DFT results

uncovered (111) face of copper, surface Cu atom (bonded to 9 Cu, and to Al of the adsorbate; 0.1 Å below the adsorbate-free surface's top heavy atom) beside intact adsorbed Al(OMe)3, coverage 1.14 × 10¹⁴ cm⁻² / r2SCAN on r2SCAN+rVV10 geometries / ground-state q_Bader(Cu): -0.47 e / q_Bader(Cu) with the core hole (hole charge included): -0.03 e